cleavage of NH₂* into NH* and H* on Mo(110) with 7.1 NH per nm² preadsorbed (surface cell area 1.12 nm²) was studied in harmonic transition-state theory on r2SCAN+rVV10//rev-vdW-DF2 (remark: the same calculation in rev-vdW-DF2 missed its lab check on clean surfaces' barriers; the layer rearranges into a higher form than its reference, and a lower one may exist; the layer has a lower arrangement that the search missed; the barrier may be too high, as the path starts above the reactants' lowest state; the layer rearranges into a lower form than its reference; the search may have missed a lower arrangement of the layer), where its 300 °C reverse rate constant per site at unit coverages, log10(k/s⁻¹) equals 1.7. Within harmonic transition-state theory on RPBE//rev-vdW-DF2, the splitting of adsorbed SiClI₃ into adsorbed SiClI₂ and one iodine adatom on the silicon-terminated (101̄1) plane of hexagonal MoSi₂ (remark: the surface itself rearranges; the saddle has no imaginary mode on a rigid slab) is found to have a 300 °C reverse rate constant per site at unit coverages, log10(k/s⁻¹) of 2.6. the reaction Al(iPr-amd)(CH3)2* → Al(CH3)2* + iPr-amd* on Al-terminated θ-CuAl2(001) (iPr-amd: N,N'-diisopropylacetamidinate) was studied in harmonic transition-state theory on RPBE//rev-vdW-DF2, where its 300 °C reverse rate constant per site at unit coverages, log10(k/s⁻¹) equals 4.0 and its reactive sticking coefficient at 300 °C (log10) equals -20.7. Within harmonic transition-state theory on RPBE//rev-vdW-DF2, the reaction O2* → 2 O* on Ru(0001) precovered with 2.0 tmm per nm² (1.02 nm² cell, tmm: trimethylenemethane) (remark: no saddle, as the path falls straight to the products) is found to have a 300 °C reverse rate constant per site at unit coverages, log10(k/s⁻¹) of -15.6.